{"compound": "[Mg(C2O4)(OH)(H2O)3]⁻ in aqueous solution", "system": "octahedral, singlet, ligand bound by 2 carboxyl O; ligand, in any protonation state: oxalate", "method": "ωB97M-V/SMD//B3LYP-D4 with 12 explicit outer waters", "net intrinsic atomic orbital charge of the outer-sphere water molecules [e]": -0.30}
{"compound": "AuAl2", "space_group": "Fm-3m", "system": "free-standing 1.1 nm thick (100) film, 7 atomic layers, both faces Al-terminated", "method": "r2SCAN meta-GGA", "remark": "not checked against measurements", "E − E_bulk per atom (0 K, μ of excess atoms set to that of metallic Al) [eV/atom]": 0.335, "nominal-area surface energy γ (0 K, excess atoms at the chemical potential of bulk Al metal) [J m⁻²]": 1.64}
{"compound": "Al8Mo3", "space_group": "C2/m, monoclinic", "system": "vacancy-O pair (V_Al–O_i), V_Al(4i) whose nearest Al neighbor lies at 2.65 Å, β = 101°", "method": "r2SCAN + defect scattering theory", "remark": "not checked against measurements; only the initial slope, as a whole at.% may add far less; may not be converged with the cell's size", "orientationally averaged specific residual resistivity (dilute limit) [μΩ cm per at.%]": 4970, "Δρ_0,a/c in the dilute limit [μΩ cm per at.%]": 3350, "dρ_0,b/dc (c → 0) [μΩ cm per at.%]": 7560, "c-axis residual resistivity per atomic percent in the dilute limit [μΩ cm per at.%]": 4310}
{"compound": "AlN(10-10) with every surface Al capped by one NH2 and every surface N by one H", "system": "reaction N-H* + Ti(NMe2)4 → N-Ti(NMe2)3* + HNMe2 (first ligand exchange), periodic cell with a 0.93 nm² cross section", "method": "HSE06-D3(BJ)//r2SCAN+rVV10", "theoretical thin-slab E_g including surface states prior to reaction [eV]": 4.89, "highest occupied level of the slab relative to the vacuum level before the reaction [eV]": -5.95, "lowest unoccupied orbital energy of the unreacted slab on the vacuum scale [eV]": -1.06}
{"compound": "O dangling bond (single Si back-bond) near SiO2 on Si(001), model no. 3", "system": "5.3 Å into the amorphous SiO2 from interface 1, total charge 0, reaction: O-H + H′2 → O-H′ + HH′", "method": "HSE06 + transition-state theory with a kT/h prefactor", "remark": "one path at one site in one model; the products have a lower arrangement; this method missed its lab check", "decadic logarithm of the ZPVE-corrected rate constant of the reverse reaction in s⁻¹ at 125 °C": -23.4, "decadic logarithm of the ZPVE-corrected rate constant of the reverse reaction in s⁻¹ at 400 °C": -8.3}
{"compound": "Ti2AlN", "space_group": "P63/mmc, hexagonal", "system": "Ta at the Al position (TaAl)", "method": "r2SCAN meta-GGA", "QTAIM atomic charge q(Ta) [e]": -1.22, "Ta magnetic moment [μB]": 0, "defect relaxation volume [Å3]": 2.4, "d_min(Ta-Ti) [Å]": 2.83, "d_min(Ta-Al) [Å]": 2.95}
{"compound": "amorphous InGaZnO_x (In/Ga/Zn molar ratio 4/1/1)", "system": "O atom (of a hydroxyl; neighbours Ga at 1.93 Å (which has 5 O), In at 2.25 Å (6 O); H at 0.971 Å; 0.97 Å from the defect) at interstitial H (charge +1; as a hydroxyl; nearest metals Ga at 2.3 Å, Ga at 2.6 Å, In at 2.7 Å, Zn at 3.2 Å and In at 3.2 Å)", "method": "r2SCAN meta-GGA", "remark": "not checked against measurements; a learned potential made the glass; without the cell's charged background, about 0.2 eV higher per unit of positive charge; with the core hole its sign may differ", "initial-state contribution to the O 1s binding energy shift from the average over O atoms in the defect-free film [eV]": 0.62, "O 1s binding energy shift in the initial-state approximation, relative to the same atom without the defect [eV]": 0.79}
{"compound": "gaseous ZnMe(dmae)", "system": "name: (2-dimethylaminoethoxo)(methyl)zinc", "method": "binary-encounter-Bethe (BEB) theory on G0W0 levels//ωB97X-D3(BJ)", "remark": "not checked against measurements", "electron-impact TICS at 10 eV [Å²]": 0.232, "electron-impact TICS at 12 eV [Å²]": 0.997, "electron-impact TICS at 15 eV [Å²]": 2.76, "electron-impact TICS at 20 eV [Å²]": 6.90, "electron-impact TICS at 30 eV [Å²]": 13.3, "electron-impact TICS at 50 eV [Å²]": 19.2}
{"compound": "boron carbide", "space_group": "Cm, monoclinic", "system": "interstitial Pt (Pt_i), optimal growth conditions for doping, Pt at -0.35 eV on a chemical-potential scale where the pure element is 0", "method": "r2SCAN with HSE06 band edges", "remark": "a lower state may be missing; not checked against measurements", "defect formation energy ΔH_D,q (q = +1, E_F = E_V) [eV]": 6.10, "defect formation energy ΔH_D,q (q = 0, E_F = E_V) [eV]": 7.14, "defect formation energy ΔH_D,q (q = -1, E_F = E_V) [eV]": 10.43, "defect formation energy ΔH_D,q (q = -2, E_F = E_V) [eV]": 13.39, "defect formation energy ΔH_D,q (q = -3, E_F = E_V) [eV]": 17.77, "E_form (E_F at midgap) [eV]": 7.14}
{"compound": "amorphous InGaZnO4 with a low mass density of 5.24 g cm⁻³", "system": "In atom (neighbours O at 2.01, 2.07, 2.10 and 2.11 Å; nearest metal Zn at 3.02 Å; 4.81 Å from the defect) at an O vacancy holding one H (charge 0; as H on metal; the missing O was bonded to 2 In and 2 Zn; nearest metals Zn at 1.8 Å, Zn at 2.0 Å, Ga at 3.3 Å, In at 3.3 Å and In at 3.4 Å)", "method": "LAK on r2SCAN geometries", "remark": "not checked against measurements; a learned potential made the glass; it may ionize in a larger cell; the isotropic part lacks core polarization; this form is never the stable one in HSE06", "¹¹⁵In isotropic hyperfine coupling constant [MHz]": 53.7, "A_min(¹¹⁵In) (hyperfine principal value of smallest magnitude) [MHz]": 53.1, "principal hyperfine parameter A_ii of ¹¹⁵In (second largest in magnitude) [MHz]": 53.3, "principal value of A(¹¹⁵In) with the largest magnitude [MHz]": 54.8}
{"compound": "bare TiN(100)", "system": "band of the N-Hf stretch of Hf bonded to three Cl and N (mixed with the Ti-N stretch of N bonded to Hf and five Ti; one mode per cell) at the reacting site after the step HfCl4 → HfCl3* + Cl*, 1.2 nm² cell", "method": "r2SCAN+rVV10", "remark": "such values missed their lab check in r2SCAN+rVV10; the product may have lower forms", "harmonic wavenumber [cm^-1]": 595}
{"compound": "hydroxylated m-HfO2(-111) with terminal and bridging OH coverages of 2.3 and 2.3 nm⁻²", "system": "surface O atom (bonded to 3 Hf, and to Zr of the adsorbate; 1.1 Å below the adsorbate-free surface's top heavy atom) beside the adsorbed product of the step O-H* + ZrCp(NMe2)3 → O-Zr(C5H5)(NMe2)2* + HNMe2, surface coverage 0.76 nm⁻²", "method": "HSE06 ΔSCF on r2SCAN+rVV10 geometries", "remark": "its lab check passed, but had no case like this; the product may have lower forms", "O 1s BE (vs. E_vac of the adsorbate-free surface, one-point calibration to experiment) [eV]": 535.13, "O 1s CLS relative to the substrate component [eV]": -0.07}
{"compound": "GaMe3 adsorbed on GaAs(100)-(2×2), ending in As-S pairs", "system": "adsorbed as the whole molecule, 0.78 per square nanometre", "method": "r2SCAN+rVV10", "remark": "at best metastable, as a reacted form is lower in r2SCAN+rVV10", "net atoms-in-molecules (Bader) charge on the adsorbate [e]": -0.09, "adsorbate-induced shift of the vacuum level [eV]": 0.07}
{"compound": "bulk SrF2", "space_group": "Fm-3m", "system": "etch reaction SrF2(s) + 2 PEt3(g) → SrF2(PEt3)2(g)", "method": "r2SCAN+rVV10", "overall reaction energy per removed atom [eV]": 3.04}
{"compound": "reaction Si2Cl6* → 2 SiCl3* on Si-terminated NbSi2(10-12) precovered with 3.3 N(CH3)2 per nm²", "system": "simulation cell of 1.53 nm² in the surface plane", "method": "harmonic transition-state theory on optB88-vdW//rev-vdW-DF2", "remark": "the same calculation in rev-vdW-DF2 missed its lab check on clean surfaces' barriers; the surface itself rearranges; the layer rearranges into a higher form than its reference, and a lower one may exist; the search may have missed a lower arrangement of the layer; a lower path, on which other bonds change too, may exist; only an estimate, as no saddle converged; may be too fast, as any rise to the separated fragments isn't counted", "log10 of the reactive sticking probability at 300 °C, assuming no blocking by the layer": -16.3}
{"compound": "α-cristobalite SiO2(101) with 4.9 Q³ silanols/nm²", "system": "O atom (in CoHO2; bonded to H and O) of the adsorbed product of the step O-Co(C5H5)* + H2O2 → O-Co(OOH)* + CpH (earlier: CoCp2 binds at O-H and loses Cp as CpH), surface coverage 0.61 nm⁻²", "method": "PBEsol ΔSCF on r2SCAN+rVV10 geometries", "remark": "not checked against measurements; the product may have lower forms", "chemical shift ΔE_b of the O 1s photoelectron line, referred to O attached to H and a second O in gas-phase H2O2 [eV]": -2.68}